According to r²SCAN, K2Sn2O3 (I213) has an average electron effective mass of 0.95 m_0.

According to r²SCAN, monoclinic calcium scandium protactinium nitride Ca2ScPaN4 (P2/m) has an average electron effective mass of 0.56 m_0.